DFT results

polar orthorhombic (Pca21) HfO<sub>2</sub> with Sc on 6.25% of the cation sites and F on 3.12% of the anion sites, mechanically free, single Hf<sub>30</sub>Sc<sub>2</sub>O<sub>62</sub>F<sub>2</sub> SQS, monodomain, long axis as 1, polarization as 3, sign of P taken from the fluorite reference / HSE06 (remark: not checked against measurements) / piezoelectric constant e33: -1.22 C/m² / piezoelectric constant e31: -1.85 C/m² / piezoelectric constant e32: -1.40 C/m² / piezoelectric constant e15: -0.33 C/m² / piezoelectric constant e24: 0.47 C/m²
B in place of one Ru atom 2.2 Å below the Ru/Si-terminated CsCl-type RuSi(110) surface, B relaxes off the site / RPBE on rescaled rev-vdW-DF2 geometries (remark: the same calculation in rev-vdW-DF2 missed its lab check on pure metals) / substitution energy (B taken from gaseous BH3 minus 3/2 H2, Ru returned to solid Ru): 1.94 eV / segregation energy (from the like site 4.2 Å deep, negative if this site is favored): -0.97 eV
the reaction SiHOC(CH3)(CHC(CH3)(O))* → SiOC(CH3)(CHC(CH3)(O))* + H* on Ni/Si-terminated NiSi(010) (axes b < a < c) / r2SCAN+rVV10//rev-vdW-DF2 (remark: the same calculation in rev-vdW-DF2 missed its lab check) / activation barrier from the adsorbed reactant: 0.51 eV
free-standing ZrO<sub>2</sub> slab (parent phase: polar orthorhombic Pca21, orientation: (001), cation layers: 2), polar axis along c, 2 H<sub>2</sub>O adsorbed on each surface and 1 H⁺ transferred from the positive to the negative surface per 27 Å² cell / one-shot HSE06 on r2SCAN+rVV10 orbitals and geometries (remark: not checked against measurements; sensitive to the arrangement of H; the k-mesh can miss a band edge) / electron affinity (from the bulk band edge, polarization's positive face): 1.37 eV / electron affinity (from the bulk band edge, polarization's negative face): 1.00 eV
methylated amorphous SiO2 (a model of SiOCH), with 2.8 Si-CH3 and 1.4 OH per nm², (2,4-dimethylpentadienyl)(ethylcyclopentadienyl)ruthenium adsorbed on a full inhibitor layer of butylphosphonic acid (bound by BuPO3H2 + OH* → PC4H10O3* + H2O; 0.7 per nm²), 1.45 nm² cell / transition-state theory on HSE06-D3(BJ)//r2SCAN+rVV10 (remark: not checked against measurements; one patch of a glass that a learned potential made; the slab may have a lower form; with estimated vibrations) / Arrhenius activation energy of molecular desorption (250 °C): 0.85 eV / log10 of the rate constant of molecular desorption in s⁻¹ (150 °C): 8.7 / log10 of the rate constant of molecular desorption in s⁻¹ (250 °C): 10.7 / log10 of the rate constant of molecular desorption in s⁻¹ (350 °C): 12.0
zinc blende Si<sub>0.5</sub>Ge<sub>0.5</sub> in #216, vacancy–Ga complex (V<sub>Si</sub>–Ga<sub>Si</sub>), ordered alloy, total magnetic moment 0 μB for q = -1 and 1 μB for q = -2 / DD-r2SCAN (remark: the same atoms are lower as another defect; the spin is unsure; the pair isn't bound at some charges; from an extrapolated curve; such barriers missed their lab check, and real ones can be far lower) / classical capture barrier from the configuration-coordinate curves (electron capture at charge -1): 0.28 eV
a-InGaO (In:Ga = 1:2), Ga atom (bonded to 5 O; 3.08 Å from the defect) at an O vacancy holding one H (charge -1; as H on metal; the missing O was bonded to 2 In and 1 Ga; nearest metals Ga at 1.5 Å, In at 2.0 Å, In at 2.4 Å, Ga at 3.0 Å and Ga at 3.4 Å) / r²SCAN (remark: such values missed their lab check; a learned potential made the glass; metals trap two of the electrons, and in HSE06 such forms are almost never as stable as charge +1; the sign means little, as η is near 1) / quadrupole coupling C_Q of ⁷¹Ga: -14.8 MHz / field-gradient asymmetry η: 0.98
the reaction CH3NC* → CH2NC* + H* on Sc/Si-terminated ScSi(010) (axes c < a < b) / optB88-vdW//rev-vdW-DF2 (remark: not checked against measurements) / reaction energy (each species adsorbed separately): 0.31 eV
N on O's site in amorphous In-Ga-Zn oxide (In:Ga:Zn = 2:3:1), at an O site originally bonded to Ga at 1.84 Å, Ga at 1.87 Å, In at 2.07 Å / r²SCAN (remark: a learned potential made the glass; not checked against measurements, and a related check on crystals missed; a single hole may be bound too weakly; one site in one model) / effective correlation energy U: 0.87 eV
Al-V co-doped m-ZrO<sub>2</sub> (P21/c), 9.38 cat% Al and 9.38 cat% V, stress-free, Zr<sub>26</sub>Al<sub>3</sub>V<sub>3</sub>O<sub>64</sub> SQS supercell, one configuration / r2SCAN+rVV10 / effective coordination number of Al: 5.1 / mean bond length of Al: 1.893 Å / effective coordination number of Zr: 6.3 / mean bond length of Zr: 2.121 Å / effective coordination number of V: 4.4 / mean bond length of V: 1.800 Å
am-InGaZnO<sub>4</sub>, O atom (bonded to 1 In, 2 Ga and 1 Zn at 1.85 to 2.40 Å), undefected host, quenched structure no. 8 / r²SCAN (remark: such values missed their lab check; a learned potential made the glass) / quadrupole coupling C_Q of ¹⁷O: 3.24 MHz / field-gradient asymmetry η: 0.37
gas-phase dissociation MgCl(OEt) → Mg(OEt) + Cl / PBE0-D3(BJ)//ωB97X-D3(BJ) (remark: not checked against measurements) / bond dissociation energy at 0 K: 4.65 eV
the aqueous cleavage of the Si-Sb bond of SiH2(OH)-SbH2 (a cluster model of antimony-doped silicon) by water, 3 further explicit waters, in pure water, direct path with no adduct / ωB97M-V/SMD//B3LYP-D4 (remark: this method missed its lab check) / gas-phase electronic part of the Gibbs energy barrier at 25 °C: 94.8 kJ/mol / continuum solvation part of the Gibbs energy barrier at 25 °C: -64.7 kJ/mol / zero-point part of the Gibbs energy barrier at 25 °C: -4.6 kJ/mol / thermal enthalpy part of the Gibbs energy barrier at 25 °C: 1.6 kJ/mol / entropic (-TΔS) part of the Gibbs energy barrier at 25 °C: 35.1 kJ/mol
W2C in P-31m, Ni on C's site, the lowest of the inequivalent sites / PBEsol on r2SCAN geometries (remark: not checked against measurements) / solution energy (against bulk Ni and diamond): 3.70 eV
a regular O atom near the interface of amorphous Al2O3 on amorphous InGa3Zn2O8, 2.8 Å into the amorphous InGa3Zn2O8 from interface 2, total charge +1, reaction: O-H → H on another O, sought towards the channel's middle / r²SCAN (remark: one path at one site in one model; the products have a lower arrangement; only H's modes are counted; not checked against measurements) / zero-point correction to the forward barrier (with hydrogen): -0.140 eV / zero-point correction to the forward barrier (with deuterium): -0.099 eV / zero-point correction to the reverse barrier (with hydrogen): -0.141 eV / zero-point correction to the reverse barrier (with deuterium): -0.099 eV / zero-point correction to the reaction energy (with hydrogen): 0.001 eV / zero-point correction to the reaction energy (with deuterium): 0.000 eV
dissociative attachment process e + SiHFCl → F⁻ + SiHCl in the gas phase / ωB97M-V//ωB97X-D3(BJ) (remark: not checked against measurements) / thermochemical threshold energy at 0 K: 1.64 eV